First-principles data

compound  space group  case  functional  remark  result  lab value
Na2MgGeO4  Pc  -  HSE06  -  theoretical least direct gap 5.26 eV; theoretical band gap with spin-orbit coupling 5.16 eV  -
langasite-type strontium gallium germanate  -  (10-11)-oriented surface  r²SCAN  -  surface energy 1.16 J/m²  -
cristobalite-type boron arsenate  -  -  r2SCAN+rVV10  -  mean electron effective mass 0.65 electron masses  -
zinc tantalate  P4_2/mnm  -  HSE06  -  theoretical least direct gap 4.51 eV  ZnTa2O6 (Pbcn): band gap = 4.36 eV
CaHfN2  R-3m  -  r²SCAN  -  formation energy -1.84 eV per atom  -
Sc2ZrO5  C2/c  -  r²SCAN  without LO-TO splitting  highest zone-center phonon frequency 735 cm⁻¹  -
Ba2InN  Cmcm  (151)-oriented surface  r2SCAN+rVV10  -  surface energy 0.48 J/m²  -
KHg2GaS4  I222  -  r2SCAN+rVV10  -  bulk modulus 29 GPa  -